{"formula": "Br-adsorbed InP(110) (θ = 5.4 Br/nm², initially adsorbate-free surface)", "case": "reaction 1/2 Br2(g) → Br(surface), periodic surface cell, 1.47 nm² in area", "xc": "HSE06//r2SCAN+rVV10", "remark": "r2SCAN+rVV10 missed its lab check on metals; a rebuilt layer, which a real surface needn't reach", "average reaction energy from zero to this coverage [eV]": -1.48, "average reaction energy from 4.1 per nm² to this coverage [eV]": -1.31}
{"formula": "clean (2×2) adatom-reconstructed Si(111) surface, with rest atoms, after uptake of 10.4 Cl atoms/nm²", "case": "periodic surface cell, 1.53 nm² in area", "xc": "r2SCAN+rVV10", "remark": "a rebuilt layer, which a real surface needn't reach; this method missed its lab check on level shifts", "energy of the highest occupied electronic state in the slab's upper half, with the vacuum level at zero [eV]": -6.07, "local LUMO energy in the slab's upper half (vacuum level as zero) [eV]": -4.88}
{"formula": "amorphous HfO2 surface at a coverage of 6.7 OH per nm²", "case": "Cl atom (bonded to Hf of the surface) of reacted SiMe2Cl2 (split into C2H6ClSi (on O) and Cl (on Hf)), coverage 0.84 × 10¹⁴ cm⁻²", "xc": "r2SCAN on r2SCAN+rVV10 geometries", "remark": "one small patch, and a learned potential made the glass; other products may be lower", "Q_Bader of Cl (ground state) [e]": -0.73, "q_Bader(Cl) with the core hole (hole charge included) [e]": 0.04, "number of electrons gained by the adsorbate on core-hole formation from Bader analysis, which overestimates the charge transfer": 0.19}
{"formula": "H substituting for one Mo atom 0.7 Å beneath the stepped Mo(321) surface", "case": "vacancy formation included, H at the side of the vacancy", "xc": "r2SCAN+rVV10 on rescaled rev-vdW-DF2 geometries", "remark": "the same calculation in rev-vdW-DF2 missed its lab check on pure metals; metastable, as the impurity lies lower away from the site", "substitution energy of H for Mo, H from gaseous ½ H2, Mo returned to solid Mo [eV]": 0.88, "E_seg (vs. equivalent site 4.0 Å deep, negative when this site is preferred) [eV]": -1.82}
{"formula": "low-cristobalite SiO2 (101) facet terminated by single silanols at 4.9/nm²", "case": "C atom (in a molecule with no bond to the surface; bonded to 3 H and C; one of 2 alike) of intact adsorbed iPrOH, coverage 0.61 × 10¹⁴ cm⁻²", "xc": "PBEsol ΔSCF on r2SCAN+rVV10 geometries", "remark": "not checked against measurements", "C 1s chemical shift with respect to C bonded to 3 H and C in isopropyl alcohol vapor, averaged over 2 atoms [eV]": 0.02}
{"formula": "a regular As-As bond with added O near the interface of Al2O3 on As-terminated In0.5Ga0.5As(001)", "case": "1.2 Å into the In0.5Ga0.5As from interface 1, the upper As-terminated (001) face of In0.5Ga0.5As against Al2O3", "xc": "r²SCAN", "remark": "one site in one model; one charge is only metastable; the passivant doesn't stay bonded at the defect; the defect moves or rebonds away from this site; a nearby site is lower; a lower state of another sort isn't counted; includes a wider rearrangement of the stack; the same calculation in HSE06 missed its lab check", "ε(-1/-2) − E_VBM, In0.5Ga0.5As [eV]": -1.12}
{"formula": "perovskite-type SrZrO3 with 2 Nb on the Zr sublattice and 1 vacancy on the Sr sublattice per 8 formula units", "case": "most favorable arrangement found, cell and ions relaxed, space group P1, pseudo-cubic axes with a ≤ b ≤ c, monodomain fixed-strain response at 0 K", "xc": "LDA", "remark": "the same calculation in r2SCAN+rVV10 missed its lab check; the cell is polar, so this may be a frozen ferroelectric's response", "isotropic average of the static dielectric tensor": 46.5, "static dielectric tensor component ε_aa": 49.1, "total (electronic + ionic) dielectric constant along b": 46.8, "static ε_r along c": 43.6}
{"formula": "Al_Mo substitutional defect at the coincidence-site interface of tetragonal-phase MoSi2(110) and Ta-terminated WC-structured TaN(0001)", "case": "area per solute 0.71 nm², supercell with 4:9 surface cells, rotation angle 0.1°, in-plane strains in TaN of 2.8% and 2.5%", "xc": "GGA-PBEsol", "remark": "not checked against measurements; an idealized interface, with no sites tried inside the TaN", "E_seg at the most stable segregation site, relative to a substitutional site in bulk MoSi2 (negative if bound) [eV]": -1.97}
{"formula": "bare Ir(111)", "case": "band of the Mo-Cl stretch of Cl bonded to Ir and Mo (one mode per cell) at the reacting site after the step MoO2Cl2 → MoOCl2* + O*, 1.0 nm² cell", "xc": "r2SCAN+rVV10", "remark": "not checked against measurements; the product may have lower forms", "IR intensity per cell with the field normal to the surface [km/mol]": 5.8}
{"formula": "AlN (aluminum nitride)", "case": "vacancy–zirconium complex (VN–ZrAl), charge -1, spin 1/2, about Cs symmetry, nucleus: Al with 4 N at 1.87 to 1.90 Å, 5.3 Å from the atom with the most spin, mean of 2 alike", "xc": "HSE", "remark": "the isotropic part lacks core polarization", "isotropic hyperfine parameter a for ²⁷Al [MHz]": 27.7, "²⁷Al dipolar hyperfine coupling b (A_∥ = a_iso + 2b) [MHz]": 1.85}
{"formula": "an O vacancy holding one H in amorphous In-Ga-Zn oxide (In:Ga:Zn = 2:1:2)", "case": "mean over sites", "xc": "HISS + transition-state theory with r2SCAN prefactors", "remark": "a learned potential made the glass; not checked against measurements; in r2SCAN it would probably ionise first at some sites", "log10(rate/s⁻¹) at T = 100 °C, hydroxyl formation from H bound to metal, lowest-barrier hop, defect charge +1": -5.1, "log10(rate/s⁻¹) at T = 250 °C, hydroxyl formation from H bound to metal, lowest-barrier hop, defect charge +1": 0.1}
{"formula": "SiI2CH3* → CH3* + SiI2* on Si-terminated Mo5Si3(110)", "xc": "harmonic transition-state theory on RPBE//rev-vdW-DF2", "log₁₀ of the forward rate constant k_f (s⁻¹) at 200 °C": 1.5, "log₁₀ of the forward rate constant k_f (s⁻¹) at 300 °C": 3.5, "log₁₀ of the forward rate constant k_f (s⁻¹) at 400 °C": 4.8, "log10 of the backward rate constant in site⁻¹ s⁻¹ at 300 °C and unit coverages": 1.8}
{"formula": "H-covered Co(0001) at a coverage of 6.3 H atoms/nm², starting from the clean surface", "case": "removal of one surface atom as Co(g), periodic surface cell, 0.63 nm² in area", "xc": "rev-vdW-DF2//r2SCAN+rVV10", "remark": "not checked against measurements; an upper bound", "energy of removal at the most favourable site found, using surface ligands where any are needed [eV]": 6.57}
{"formula": "hexagonal lanthanum oxide", "case": "lanthanum-site nickel (NiLa), charge 0, spin 3/2, about C3v symmetry, nucleus: O with 1 Ni at 1.94 Å and 3 La at 2.35 Å, 1.94 Å from the atom with the most spin", "xc": "r2SCAN on HSE06 geometries", "remark": "in a test radical the isotropic part was over 25% off the all-electron value", "¹⁷O isotropic hyperfine coupling constant [MHz]": -19.5, "anisotropic part b of the ¹⁷O hyperfine interaction (A∥ = a_iso + 2b) [MHz]": -8.36}
{"formula": "cleavage of the Al–O bond by aqueous HF2⁻ in the AlF2(H2O)-OAl(OH)2(H2O) cluster model of Al2O3", "case": "with 3 extra explicit water molecules and 1 M etchant, route where the new group first attaches to the metal", "xc": "r2SCAN-D4/SMD//B3LYP-D4", "remark": "this method missed its lab check; includes the metal's uptake of water; the metal may hold too few waters; forms with a further bridge, which can be much lower, were left out", "Gibbs free energy of the reactant complex relative to the separated reactants at 25 °C [kJ mol⁻¹]": -44.6, "G(TS1) − ΣG(isolated reactants) at 25 °C (Al–F bond formation and 2 H transfers) [kJ mol⁻¹]": -20.6}
{"formula": "GaN(0001), with three Cl for every four top Ga atoms", "case": "etch step *GaCl2 + HCl(g) → *GaCl2-Cl + H (on 1 N), where Cl is shared with Ga and Ga (HCl splitting its H-Cl bond), 1.05 nm² cell", "xc": "ωB97M-V//r2SCAN+rVV10", "remark": "not checked against measurements; a higher saddle may lie on the way; a lower path may exist; the polar slab has an unscreened field; the saddle covers only a later part of the step", "intrinsic activation energy (relative to the adsorbed reactant) [eV]": 2.27, "transition state energy with respect to the separated reactants [eV]": 2.07, "overall barrier (largest rise from any state to a later one) [eV]": 2.27}
{"formula": "beta-silicon nitride", "case": "hafnium–germanium complex (HfSi–GeSi), charge -2, atom: N with 1 Si at 1.65 Å, 1 Hf at 1.92 Å and 1 Ge at 1.93 Å, 1.8 Å from the defect", "xc": "r²SCAN", "QTAIM atomic charge of N in the ground state [e]": -1.88, "Bader charge difference Δq of N (defective minus pristine crystal) [e]": 0.45}
{"formula": "NiSi2", "sg": "Fm-3m", "case": "O trapped at a vacancy of Ni, O next to 2 Si, including the vacancy's formation, O taken from H2O with release of H2, removed Ni referred to the pure element", "xc": "r²SCAN", "remark": "not checked against measurements", "energy of solution ΔE_sol (ZPE not included) [eV]": 2.88, "zero-point-corrected energy of solution ΔE_sol [eV]": 2.67}
{"formula": "a-InGaZnO4 cooled at a rate of 3 × 10¹² K/s", "case": "O atom (bonded to 1 In, 1 Ga and 2 Zn; 2.91 Å from the defect) at an O vacancy (charge +2; the missing O was bonded to 2 In, 1 Ga and 1 Zn; nearest metals Zn at 2.3 Å, Ga at 2.3 Å, In at 2.4 Å, In at 2.4 Å and Zn at 3.7 Å)", "xc": "LAK on r2SCAN geometries", "remark": "such values missed their lab check; a learned potential made the glass", "¹⁷O quadrupole coupling C_Q (eQV_zz/h) [MHz]": -2.39}
{"formula": "β-gallium oxide", "case": "sulfur–lithium complex (SO–LiGa), charge +2, on the Ga site with 6 O at 1.94 to 2.07 Å and the O site with 4 Ga at 1.87 to 2.07 Å, atom: O with 1 S at 1.60 Å and 1 Ga at 1.92 Å, 1.6 Å from the defect", "xc": "r²SCAN", "QTAIM atomic charge of O in the ground state [e]": -1.27, "Bader charge difference Δq of O (defective minus pristine crystal) [e]": 0.03}
{"formula": "alpha-Al2O3", "sg": "R-3c", "case": "Ge on Al's site next to N on O's site, charge +1, spin 1/2, about C1 symmetry, nucleus: N with 1 Ge at 1.85 Å and 3 Al at 1.92 to 2.10 Å, part of the defect and with the most spin", "xc": "r2SCAN on HSE06 geometries", "remark": "in a test radical the isotropic part was over 25% off the all-electron value", "¹⁴N Fermi contact hyperfine constant [MHz]": 47.0, "¹⁴N anisotropic hyperfine constant b (A∥ = a + 2b) [MHz]": 38.4}
{"formula": "diamond (carbon)", "case": "calcium substitutional (CaC), neutral, defect concentration 1 × 10²⁰ cm⁻³", "xc": "HSE06 (partly with r2SCAN force constants) + T-matrix and Boltzmann transport", "remark": "the same calculation in r2SCAN missed its lab check; rough, as its electronic state depends on the k-points", "lattice thermal conductivity (T = 300 K, boundary mean free path Λ_b = 20 nm) [W/mK]": 59.6, "lattice thermal conductivity (T = 300 K, boundary mean free path Λ_b = 100 nm) [W/mK]": 146, "lattice thermal conductivity (T = 300 K, boundary mean free path Λ_b = 1000 nm) [W/mK]": 257}
{"formula": "the gas-phase ligand exchange YCl3 + SiH(CH3)3 → YHCl2 + SiCl(CH3)3", "xc": "collision-limit rate theory on ωB97M-V//ωB97X-D3(BJ)", "remark": "not checked against measurements; no saddle was found, and the real rate may be far lower", "upper bound on log₁₀(k_∞/k_coll) at 100 °C": -15.1, "upper bound on log₁₀(k_∞/k_coll) at 200 °C": -11.7, "upper bound on log₁₀(k_∞/k_coll) at 300 °C": -9.5, "upper bound on log₁₀(k_∞/k_coll) at 400 °C": -7.9}
{"formula": "substitutional Mo at the Σ5(210)[001] symmetric tilt grain boundary in fcc Cu", "case": "boundary decorated with one Mo atom per 0.14 nm², elongated along its normal at 0 K with the cross-section held fixed, bicrystal cell of 30 sites, smallest width 3.6 Å, interboundary distance 12 Å, strain computed from the undecorated bicrystal's length", "xc": "r²SCAN", "remark": "not fully relaxed", "largest void radius at 27% strain (measured to the nearest nucleus) [Å]": 2.7, "largest in-plane relative displacement of adjacent atoms at 27% strain [Å]": 1.6}
{"formula": "pristine Al(111) surface", "case": "reaction N2H4 → NH2* + NH2* (dissociative adsorption), slab model with a 1.10 nm² lateral cell", "xc": "RPBE//r2SCAN+rVV10", "remark": "not checked against measurements", "adsorption energy of the reactant before it reacts (negative values mean binding) [eV]": -0.37, "reaction energy ΔE, separated reactants → product [eV]": -1.74, "E_rxn at the most stable site found (product vs. separated reactants) [eV]": -2.44}
{"formula": "Ru(0001), with a quarter layer of O in hcp hollows (2×2)", "case": "band of the antisymmetric C-H stretch of CH3 bonded to N (the lower in wavenumber of 2 such; 4 modes per cell) at the reacting site after the step Ti(NMe2)4 → Ti(NMe2)3* + NMe2*, 1.0 nm² cell", "xc": "r2SCAN+rVV10", "remark": "the product may have lower forms", "mean length of the bonds involved in the stretch [Å]": 1.102, "longitudinal interatomic force constant (Cartesian IFC) of the bond [eV/Å²]": 27.1}
{"formula": "Hf(HN(CH3)2)(N(CH3)2)2N adsorbed on Hf/N-terminated HfN(100)", "xc": "rev-vdW-DF2", "net charge of the adsorbed species by Bader analysis [e]": -0.90, "adsorbate-induced work function change, one adsorbate per 1.54 nm² [eV]": -0.60, "highest harmonic vibrational frequency of the adsorbate [cm⁻¹]": 3339}
{"formula": "amorphous 1:1:4 indium-gallium-zinc oxide", "case": "O atom (bonded to 1 In, 1 Ga and 2 Zn at 1.87 to 2.28 Å), quenched sample no. 6, free of defects", "xc": "r2SCAN with semicore states", "remark": "such values missed their lab check; a learned potential made the glass", "¹⁷O quadrupole coupling C_Q (eQV_zz/h) [MHz]": 1.51}
{"formula": "GaAs(110) surface without adsorbates", "case": "reaction SiH4(g) → SiH3* + H* (dissociative adsorption; SiH3 goes to the As atom and H to the Ga atom) at two top atoms that face each other across a trough (bare Ga and bare As), slab model with a 1.35 nm² lateral cell", "xc": "rev-vdW-DF2//r2SCAN+rVV10", "remark": "r2SCAN+rVV10 missed its lab check on barriers", "activation barrier from the adsorbed state [eV]": 0.63, "E_TS relative to separated reactants [eV]": 0.35, "reverse activation energy [eV]": 0.49, "overall energy barrier (largest rise from any state to a later one) [eV]": 0.63}
{"formula": "amorphous 2:3:1 indium-gallium-zinc oxide", "case": "O atom (neighbours Ga at 1.87 Å (which has 4 O), Zn at 1.89 Å (4 O), In at 2.15 Å (6 O), In at 2.20 Å (6 O); 3.97 Å from the defect) at an O vacancy (charge 0; the missing O was bonded to 1 In and 2 Ga; nearest metals In at 1.3 Å, Ga at 1.8 Å, Ga at 2.4 Å, In at 3.3 Å and Zn at 3.5 Å), 1 eV broadening, energies calibrated against the measured ZnO peak", "xc": "r2SCAN with a full core hole", "remark": "such values missed their lab check; a learned potential made the glass", "O K-edge absorption onset at a cross section of 0.25 Mb [eV]": 532.79, "intensity-weighted mean energy of the O K-edge absorption (528–548 eV) [eV]": 538.96, "energy position of peak 1 of 3 in the O K-edge X-ray absorption near-edge structure [eV]": 534.8, "position of the 2nd of 3 oxygen K-edge absorption peaks [eV]": 536.5, "O K-edge XANES peak position (peak 3 of 3) [eV]": 539.6}
{"formula": "freestanding Hf0.5Zr0.5O2 membrane with (010) faces and 6 cation layers, derived from the polar oIII polymorph (Pca2_1)", "case": "P_s along c, interleaved Hf and Zr atomic layers, double-sided H2O adsorption, 3 per side per 27 Å² cell", "xc": "r2SCAN+rVV10", "remark": "not checked against measurements; some molecules are loosely bound and turn easily; sensitive to the arrangement of H; the k-mesh can miss a band edge", "depth of the bulk conduction band minimum below the higher of the two surface vacuum levels [eV]": 1.83, "bulk-referenced electron affinity (lower-vacuum-level side) [eV]": 1.77}
{"formula": "first TS of HF2⁻ cleaving the Si–N bond of Si(CH2SiH3)(OH)2–NHSiH3, a SiCN cluster, with NH4⁺ present, in aqueous solution", "case": "3 further explicit waters, etchant at 1 mol/L, its parts already together, associative path; at this point: Si-F forms", "xc": "ωB97M-V/SMD//B3LYP-D4", "Wiberg bond order (WBO) of the silicon–nitrogen bond to the leaving group": 0.51, "net atomic charge of the silicon centre from intrinsic atomic orbitals [e]": 1.77, "leaving-nitrogen IAO charge [e]": -0.95, "Wiberg bond order of the Si–F bond being formed": 0.14}